[r2SCAN shifted to the HSE06 gap+SOC] Tl2AgCuCl4 (space group I-42m): calculated blueshift of the absorption onset from the bandgap = 0.43 eV, direct absorption edge (α = 10 μm⁻¹) = 3.77 eV, coefficient of direct absorption for 589 nm light = 0.00 per μm, ideal solar cell efficiency for a 0.5 μm thick absorber with direct absorption only = 11.0 %
[r2SCAN+rVV10 shifted to the HSE06 gap] Tl2Y2ZrSe6 (space group C2/m): calculated blueshift of the absorption onset from the bandgap = 0.70 eV, direct absorption edge (α = 10 μm⁻¹) = 2.74 eV, coefficient of direct absorption for 589 nm light = 0.00 per μm, ideal solar cell efficiency for a 0.5 μm thick absorber with direct absorption only = 11.6 %
[r2SCAN+rVV10 shifted to the HSE06 gap] EuAg2Te2 (space group P-3m1): calculated blueshift of the absorption onset from the bandgap = 0.03 eV, direct absorption edge (α = 10 μm⁻¹) = 2.05 eV, coefficient of direct absorption for 589 nm light = 15 per μm, ideal solar cell efficiency for a 0.5 μm thick absorber with direct absorption only = 30.4 %
[r2SCAN+U shifted to the HSE06 gap] BaCuFeCmO5 (space group P4mm): calculated blueshift of the absorption onset from the bandgap = 0.63 eV, direct absorption edge (α = 10 μm⁻¹) = 3.40 eV, coefficient of direct absorption for 589 nm light = 0.00 per μm, ideal solar cell efficiency for a 0.5 μm thick absorber with direct absorption only = 2.8 %
[r2SCAN+rVV10 shifted to the HSE06 gap] K2FeGeTe4 (space group I-42m): calculated blueshift of the absorption onset from the bandgap = 0.49 eV, direct absorption edge (α = 10 μm⁻¹) = 1.50 eV, coefficient of direct absorption for 589 nm light = 7.6 per μm, ideal solar cell efficiency for a 0.5 μm thick absorber with direct absorption only = 18.7 %
[r2SCAN shifted to the HSE06 gap] Mn2GaCr3Se8 (space group R-3m): calculated blueshift of the absorption onset from the bandgap = 0.10 eV, direct absorption edge (α = 10 μm⁻¹) = 2.15 eV, coefficient of direct absorption for 589 nm light = 6.6 per μm, ideal solar cell efficiency for a 0.5 μm thick absorber with direct absorption only = 24.8 %
[r2SCAN+rVV10 shifted to the HSE06 gap] CsIn2PuI6 (space group P1): calculated blueshift of the absorption onset from the bandgap = 0.22 eV, direct absorption edge (α = 10 μm⁻¹) = 3.97 eV, coefficient of direct absorption for 589 nm light = 1.4 per μm, ideal solar cell efficiency for a 0.5 μm thick absorber with direct absorption only = 16.4 %
[r2SCAN+rVV10 shifted to the HSE06 gap] Cs3LaTb2Te6 (space group C2/m) (remark: 4f levels left out): calculated blueshift of the absorption onset from the bandgap = 0.71 eV, direct absorption edge (α = 10 μm⁻¹) = 2.83 eV, coefficient of direct absorption for 589 nm light = 0.00 per μm, ideal solar cell efficiency for a 0.5 μm thick absorber with direct absorption only = 6.3 %
[r2SCAN shifted to the HSE06 gap] monoclinic Cu2SiS3 (space group Cc): calculated blueshift of the absorption onset from the bandgap = 0.12 eV, direct absorption edge (α = 10 μm⁻¹) = 2.88 eV, coefficient of direct absorption for 589 nm light = 0.00 per μm, ideal solar cell efficiency for a 0.5 μm thick absorber with direct absorption only = 11.2 %
[r2SCAN+U shifted to the HSE06 gap] Sr2Ti13O22 (space group C2): calculated blueshift of the absorption onset from the bandgap = 0.11 eV, direct absorption edge (α = 10 μm⁻¹) = 1.88 eV, coefficient of direct absorption for 589 nm light = 31 per μm, ideal solar cell efficiency for a 0.5 μm thick absorber with direct absorption only = 26.8 %
[r2SCAN shifted to the HSE06 gap] CuInSeS (space group Cc): calculated blueshift of the absorption onset from the bandgap = 0.02 eV, direct absorption edge (α = 10 μm⁻¹) = 2.17 eV, coefficient of direct absorption for 589 nm light = 9.4 per μm, ideal solar cell efficiency for a 0.5 μm thick absorber with direct absorption only = 30.7 %
[r2SCAN shifted to the HSE06 gap] Sr2NpPuO6 (space group P21/c): calculated blueshift of the absorption onset from the bandgap = 0.10 eV, direct absorption edge (α = 10 μm⁻¹) = 2.63 eV, coefficient of direct absorption for 589 nm light = 0.00 per μm, ideal solar cell efficiency for a 0.5 μm thick absorber with direct absorption only = 11.4 %
[r2SCAN shifted to the HSE06 gap+SOC] NaSrBi (space group P-62m): calculated blueshift of the absorption onset from the bandgap = 0.25 eV, direct absorption edge (α = 10 μm⁻¹) = 1.68 eV, coefficient of direct absorption for 589 nm light = 32 per μm, ideal solar cell efficiency for a 0.5 μm thick absorber with direct absorption only = 6.6 %
[r2SCAN shifted to the HSE06 gap+SOC] Li3Y2ScTe6 (space group C2/m): calculated blueshift of the absorption onset from the bandgap = 0.84 eV, direct absorption edge (α = 10 μm⁻¹) = 2.48 eV, coefficient of direct absorption for 589 nm light = 2.6 per μm, ideal solar cell efficiency for a 0.5 μm thick absorber with direct absorption only = 11.1 %
[r2SCAN shifted to the HSE06 gap] Ag3Bi3GeS8 (space group R-3m): calculated blueshift of the absorption onset from the bandgap = 0.67 eV, direct absorption edge (α = 10 μm⁻¹) = 2.45 eV, coefficient of direct absorption for 589 nm light = 5.8 per μm, ideal solar cell efficiency for a 0.5 μm thick absorber with direct absorption only = 14.9 %
[r2SCAN+rVV10 shifted to the HSE06 gap] Ba2FeSbS5 (space group Pnma): calculated blueshift of the absorption onset from the bandgap = 0.11 eV, direct absorption edge (α = 10 μm⁻¹) = 2.65 eV, coefficient of direct absorption for 589 nm light = 0.00 per μm, ideal solar cell efficiency for a 0.5 μm thick absorber with direct absorption only = 14.4 %
[r2SCAN shifted to the HSE06 gap] AcRhF7 (space group P21): calculated blueshift of the absorption onset from the bandgap = 0.18 eV, direct absorption edge (α = 10 μm⁻¹) = 3.47 eV, coefficient of direct absorption for 589 nm light = 0.00 per μm, ideal solar cell efficiency for a 0.5 μm thick absorber with direct absorption only = 5.2 %
[r2SCAN+U+rVV10 shifted to the HSE06 gap] RbSrTiCl6 (space group Cc): calculated blueshift of the absorption onset from the bandgap = 0.14 eV, direct absorption edge (α = 10 μm⁻¹) = 4.71 eV, coefficient of direct absorption for 589 nm light = 0.00 per μm, ideal solar cell efficiency for a 0.5 μm thick absorber with direct absorption only = 2.4 %
[r2SCAN shifted to the HSE06 gap] Ca2AlGeAs (space group P21/m): calculated blueshift of the absorption onset from the bandgap = 0.55 eV, direct absorption edge (α = 10 μm⁻¹) = 1.82 eV, coefficient of direct absorption for 589 nm light = 20 per μm, ideal solar cell efficiency for a 0.5 μm thick absorber with direct absorption only = 4.6 %
[r2SCAN shifted to the HSE06 gap] Rb2PbHgO4 (space group C2): calculated blueshift of the absorption onset from the bandgap = 0.43 eV, direct absorption edge (α = 10 μm⁻¹) = 3.34 eV, coefficient of direct absorption for 589 nm light = 0.00 per μm, ideal solar cell efficiency for a 0.5 μm thick absorber with direct absorption only = 5.5 %
[r2SCAN shifted to the HSE06 gap] TlMnAs3S6 (space group P31c): calculated blueshift of the absorption onset from the bandgap = 0.07 eV, direct absorption edge (α = 10 μm⁻¹) = 2.82 eV, coefficient of direct absorption for 589 nm light = 0.00 per μm, ideal solar cell efficiency for a 0.5 μm thick absorber with direct absorption only = 11.4 %
[r2SCAN shifted to the HSE06 gap] K4PuO5 (space group P-1): calculated blueshift of the absorption onset from the bandgap = 0.03 eV, direct absorption edge (α = 10 μm⁻¹) = 2.40 eV, coefficient of direct absorption for 589 nm light = 0.00 per μm, ideal solar cell efficiency for a 0.5 μm thick absorber with direct absorption only = 10.8 %
[r2SCAN+rVV10 shifted to the HSE06 gap] AuInSe2 (space group P-421m): calculated blueshift of the absorption onset from the bandgap = 0.21 eV, direct absorption edge (α = 10 μm⁻¹) = 2.87 eV, coefficient of direct absorption for 589 nm light = 0.00 per μm, ideal solar cell efficiency for a 0.5 μm thick absorber with direct absorption only = 9.3 %
[r2SCAN+rVV10 shifted to the HSE06 gap] KTl3In2Br6 (space group C2/m): calculated blueshift of the absorption onset from the bandgap = 0.04 eV, direct absorption edge (α = 10 μm⁻¹) = 3.27 eV, coefficient of direct absorption for 589 nm light = 0.00 per μm, ideal solar cell efficiency for a 0.5 μm thick absorber with direct absorption only = 9.8 %
[r2SCAN shifted to the HSE06 gap] Tm6ReO12 (space group R-3) (remark: 4f levels left out): calculated blueshift of the absorption onset from the bandgap = 0.15 eV, direct absorption edge (α = 10 μm⁻¹) = 4.04 eV, coefficient of direct absorption for 589 nm light = 0.019 per μm, ideal solar cell efficiency for a 0.5 μm thick absorber with direct absorption only = 8.9 %
[r2SCAN+rVV10 shifted to the HSE06 gap] MgHg3Te4 (space group I-42m): calculated blueshift of the absorption onset from the bandgap = 0.04 eV, direct absorption edge (α = 10 μm⁻¹) = 2.09 eV, coefficient of direct absorption for 589 nm light = 10 per μm, ideal solar cell efficiency for a 0.5 μm thick absorber with direct absorption only = 24.7 %
[r2SCAN shifted to the HSE06 gap+SOC] InTeI (space group P21/c): calculated blueshift of the absorption onset from the bandgap = 0.14 eV, direct absorption edge (α = 10 μm⁻¹) = 2.68 eV, coefficient of direct absorption for 589 nm light = 0.00 per μm, ideal solar cell efficiency for a 0.5 μm thick absorber with direct absorption only = 16.5 %
[r2SCAN+rVV10 shifted to the HSE06 gap] CaMn2Bi2 (space group P-3m1): calculated blueshift of the absorption onset from the bandgap = 0.34 eV, direct absorption edge (α = 10 μm⁻¹) = 1.72 eV, coefficient of direct absorption for 589 nm light = 21 per μm, ideal solar cell efficiency for a 0.5 μm thick absorber with direct absorption only = 21.1 %
[r2SCAN+rVV10 shifted to the HSE06 gap] C20H6F10N2 (space group P-1): calculated blueshift of the absorption onset from the bandgap = 0.11 eV, direct absorption edge (α = 10 μm⁻¹) = 2.64 eV, coefficient of direct absorption for 589 nm light = 0.00 per μm, ideal solar cell efficiency for a 0.5 μm thick absorber with direct absorption only = 9.4 %
[r2SCAN+rVV10 shifted to the HSE06 gap] RbCdNpTe3 (space group P21/m): calculated blueshift of the absorption onset from the bandgap = 0.03 eV, direct absorption edge (α = 10 μm⁻¹) = 2.12 eV, coefficient of direct absorption for 589 nm light = 8.6 per μm, ideal solar cell efficiency for a 0.5 μm thick absorber with direct absorption only = 28.7 %
[r2SCAN+rVV10 shifted to the HSE06 gap] Ca(O2)2 (space group P2/m): calculated blueshift of the absorption onset from the bandgap = 0.02 eV, direct absorption edge (α = 10 μm⁻¹) = 2.57 eV, coefficient of direct absorption for 589 nm light = 0.00 per μm, ideal solar cell efficiency for a 0.5 μm thick absorber with direct absorption only = 14.9 %
[r2SCAN+rVV10 shifted to the HSE06 gap] CsMg4P3 (space group P4/mmm): calculated blueshift of the absorption onset from the bandgap = 0.64 eV, direct absorption edge (α = 10 μm⁻¹) = 3.41 eV, coefficient of direct absorption for 589 nm light = 0.00 per μm, ideal solar cell efficiency for a 0.5 μm thick absorber with direct absorption only = 9.5 %